Calculated properties

Task: estimate the r2SCAN result for TaNbAg3 (Cmcm, orthorhombic).
Answer: density 11.48 g/cm³, mean distance to the nearest neighbour 2.826 Å, lattice constant a 3.999 Å, lattice constant b 21.63 Å, lattice constant c 3.995 Å and mean distance from the Ag site to its 12 nearest neighbours 2.903 Å

Q: What does PBEsol give for Zr2NiIn (P4/mmm, tetragonal)?
A: The density is 8.002 g/cm³, the mean distance to the nearest neighbour is 2.818 Å, the lattice constant a is 3.043 Å, the lattice constant c is 7.975 Å and the mean distance from the Ni site to its 8 nearest neighbours is 2.743 Å.

Q: What does r2SCAN give for MgCdZn2S4 (P-42m, tetragonal)?
A: The density is 3.786 g/cm³, the mean distance to the nearest neighbour is 2.386 Å, the lattice constant a is 5.549 Å, the lattice constant c is 5.636 Å and the mean distance from the S site to its 4 nearest neighbours is 2.417 Å.

Q: What does r2SCAN give for GeSi5C2 (Amm2)?
A: The density is 3.255 g/cm³, the mean distance to the nearest neighbour is 2.075 Å, the lattice constant a is 3.442 Å, the lattice constant b is 6.980 Å, the lattice constant c is 10.07 Å and the mean distance from the Ge site to its 4 nearest neighbours is 2.195 Å.

Task: estimate the r2SCAN result for In3Ga3As2Sb4 (P3m1, trigonal).
Answer: density 5.514 g/cm³, mean distance to the nearest neighbour 2.637 Å, lattice constant a 4.384 Å, lattice constant c 21.54 Å and mean distance from the Ga site to its 4 nearest neighbours 2.641 Å

Task: estimate the PBEsol result for Mg3CdHg2Te6 (C2/m, monoclinic).
Answer: density 5.292 g/cm³, mean distance to the nearest neighbour 2.709 Å, lattice constant a 7.827 Å, lattice constant b 13.45 Å, lattice constant c 8.432 Å and β of the conventional cell 107.1 °

Q: What does r2SCAN give for RuCuO3 (Pmmm, orthorhombic)?
A: The density is 6.340 g/cm³, the mean distance to the nearest neighbour is 1.955 Å, the lattice constant a is 3.084 Å, the lattice constant b is 3.547 Å, the lattice constant c is 5.090 Å and the mean distance from the Cu site to its 4 nearest neighbours is 2.145 Å.

Task: estimate the r2SCAN result for Ga3AlNSb3 (Pmm2, orthorhombic).
Answer: density 5.389 g/cm³, mean distance to the nearest neighbour 2.450 Å, lattice constant a 4.073 Å, lattice constant b 4.076 Å, lattice constant c 11.43 Å and mean distance from the Sb site to its 4 nearest neighbours 2.603 Å

Q: What does r2SCAN give for Cu2Ga2TeSe3 (C2, monoclinic)?
A: The density is 5.656 g/cm³, the mean distance to the nearest neighbour is 2.439 Å, the lattice constant a is 12.65 Å, the lattice constant b is 5.710 Å, the lattice constant c is 5.727 Å and the β of the conventional cell is 116.4 °.

Task: estimate the r2SCAN result for Al4P3As (Pmm2, orthorhombic).
Answer: density 2.712 g/cm³, mean distance to the nearest neighbour 2.382 Å, lattice constant a 3.909 Å, lattice constant b 7.818 Å, lattice constant c 5.525 Å and mean distance from the Al site to its 4 nearest neighbours 2.394 Å

Task: estimate the HSE06 result for Pb2AlTaO6 (Fm-3m, cubic) (-2% isotropic strain within the (001) plane).
Answer: density 10.10 g/cm³, mean distance to the nearest neighbour 2.077 Å, shortest distance from O to its first shell of neighbours 1.876 Å, longest distance from O to its first shell of neighbours 2.006 Å and strain normal to the (001) plane 2.115 %

Q: What does r²SCAN+D3(BJ) give for Si3GeS4Se4 (P1)?
A: The density is 3.283 g/cm³, the mean distance to the nearest neighbour is 2.190 Å, the lattice constant a is 6.210 Å, the lattice constant b is 6.661 Å, the lattice constant c is 7.729 Å and the mean distance from Si to its 4 nearest neighbours is 2.207 Å.

Task: estimate the r2SCAN result for MgB2SiN4 (I-42m, tetragonal).
Answer: density 3.351 g/cm³, mean distance to the nearest neighbour 1.699 Å, lattice constant a 4.001 Å, lattice constant c 8.050 Å and mean distance from the B site to its 4 nearest neighbours 1.655 Å

Task: estimate the r2SCAN result for ZnCP2 (R-3m).
Answer: density 3.150 g/cm³, mean distance to the nearest neighbour 1.860 Å, lattice constant a 3.864 Å, lattice constant c 17.04 Å and mean distance from the P site to its first shell of neighbours 1.634 Å

Q: What does r2SCAN give for RbLi2AsBr6 (R-3, rhombohedral)?
A: The density is 3.329 g/cm³, the mean distance to the nearest neighbour is 2.751 Å, the lattice constant a is 6.771 Å, the lattice constant c is 24.64 Å and the mean distance from the Rb site to its 6 nearest neighbours is 3.470 Å.

Q: What does PBEsol give for SrCuGa (P4/nmm, tetragonal)?
A: The density is 5.382 g/cm³, the mean distance to the nearest neighbour is 2.719 Å, the lattice constant a is 4.369 Å, the lattice constant c is 7.143 Å and the mean distance from the Cu site to its 4 nearest neighbours is 2.496 Å.

Q: What does r2SCAN give for SrCaBi2B2S8 (Cm, monoclinic) (remark: doubtful: two programs disagree under PBEsol)?
A: The density is 3.966 g/cm³, the lattice constant a is 13.52 Å, the lattice constant c is 8.582 Å, the β of the conventional cell is 106.5 ° and the mean distance from Sr to its 9 nearest neighbours is 3.215 Å.

In experiments on LaInSe3 (hexagonal), the density is 5.78 g/cm³ (directly measured density, not X-ray).
Q: What does PBEsol give for LaInSe3 (P21/m)?
A: The density is 5.668 g/cm³, the mean distance to the nearest neighbour is 2.793 Å, the lattice constant a is 7.838 Å, the lattice constant b is 4.270 Å, the lattice constant c is 8.590 Å and the β of the conventional cell is 90.46 °.

Q: What does HSE06 give for MgHgCd2Te4 (Cm, monoclinic)?
A: The density is 5.699 g/cm³, the mean distance to the nearest neighbour is 2.822 Å, the lattice constant a is 17.10 Å, the lattice constant b is 4.625 Å, the lattice constant c is 7.997 Å and the β of the conventional cell is 117.8 °.

Q: What does r2SCAN give for AgGa2PSe2 (I-4m2)?
A: The density is 5.195 g/cm³, the mean distance to the nearest neighbour is 2.435 Å, the lattice constant a is 3.909 Å, the lattice constant c is 18.25 Å and the mean distance from the P site to its 4 nearest neighbours is 2.369 Å.

Task: estimate the r2SCAN result for Ga2AlP3 (P6_3mc, hexagonal).
Answer: density 3.524 g/cm³, mean distance to the nearest neighbour 2.362 Å, lattice constant a 3.851 Å, lattice constant c 19.04 Å and mean distance from the P site to its 4 nearest neighbours 2.365 Å

Experiment gives TaS (phase not stated) a density of 9.2 g/cm³.
Q: What does r2SCAN give for TaS (P-6m2, hexagonal)?
A: The density is 11.50 g/cm³, the mean distance to the nearest neighbour is 2.514 Å, the lattice constant a is 3.269 Å, the lattice constant c is 3.322 Å and the mean distance from the Ta site to its 6 nearest neighbours is 2.514 Å.

Q: What does r2SCAN give for BaMgN12 (F222)?
A: The density is 2.781 g/cm³, the mean distance to the nearest neighbour is 1.377 Å, the lattice constant a is 5.704 Å, the lattice constant b is 11.48 Å, the lattice constant c is 12.02 Å and the mean distance from Ba to its 8 nearest neighbours is 2.834 Å.

Task: estimate the r2SCAN result for PbGe2Br6 (C2/m, monoclinic).
Answer: density 3.232 g/cm³, mean distance to the nearest neighbour 2.593 Å, lattice constant a 14.92 Å, β of the conventional cell 106.9 ° and mean distance from the Br site to its first shell of neighbours 2.547 Å

In the lab, YH2 (Fm-3m) shows a density of 4.41 g/cm³ and a = 5.2 Å (fluorite).
Q: What does r2SCAN give for delta-YH2 (Fm-3m)?
A: The density is 4.291 g/cm³, the mean distance to the nearest neighbour is 2.252 Å, the lattice constant a is 5.201 Å and the mean distance from Y to its 8 nearest neighbours is 2.252 Å.

In the lab, Ir2Si (Pnma) shows a density of 17.066 g/cm³ (X-ray).
Task: estimate the r2SCAN result for Ir2Si (Fm-3m, cubic).
Answer: density 15.52 g/cm³, mean distance to the nearest neighbour 2.429 Å, lattice constant a 5.610 Å and mean distance from the Ir site to its 10 nearest neighbours 2.655 Å

Q: What does r2SCAN give for Cs2PdClBr3 (Amm2, orthorhombic)?
A: The density is 3.710 g/cm³, the mean distance to the nearest neighbour is 2.739 Å, the lattice constant a is 4.815 Å, the lattice constant b is 10.74 Å, the lattice constant c is 11.21 Å and the mean distance from the Cs site to its 8 nearest neighbours is 3.666 Å.

Task: estimate the r2SCAN result for Ag3Tl3TeSe5 (Cm).
Answer: density 8.340 g/cm³, mean distance to the nearest neighbour 2.783 Å, lattice constant a 7.137 Å, lattice constant b 12.31 Å, lattice constant c 7.035 Å and β of the conventional cell 109.9 °

Task: estimate the r2SCAN result for LiCu2SbS4 (I-42m).
Answer: density 3.967 g/cm³, mean distance to the nearest neighbour 2.326 Å, lattice constant a 5.490 Å, lattice constant c 10.67 Å, mean distance from Cu to its 4 nearest neighbours 2.295 Å and mean distance from Li to its 4 nearest neighbours 2.436 Å

Q: What does r2SCAN give for Si2SO3 (C2, monoclinic)?
A: The density is 2.271 g/cm³, the mean distance to the nearest neighbour is 1.698 Å, the lattice constant a is 8.854 Å, the lattice constant b is 4.845 Å, the lattice constant c is 5.356 Å and the β of the conventional cell is 119.9 °.

Measurements on Rb2TiCl6 (Fm-3m) find a density of 2.92 g/cm³ (298 K) and a = 9.92 Å (K2PtCl6 type).
Q: What does r2SCAN give for vacancy-ordered double perovskite Rb2TiCl6 (Fm-3m, cubic)?
A: The density is 2.883 g/cm³, the mean distance to the nearest neighbour is 2.613 Å, the lattice constant a is 9.980 Å and the mean distance from the Ti site to its 6 nearest neighbours is 2.351 Å.

Q: What does rVV10 give for ZrVS4 (P2/m, monoclinic)?
A: The density is 3.672 g/cm³, the mean distance to the nearest neighbour is 2.452 Å, the lattice constant a is 5.728 Å, the lattice constant b is 3.506 Å, the lattice constant c is 6.089 Å and the β of the conventional cell is 90.22 °.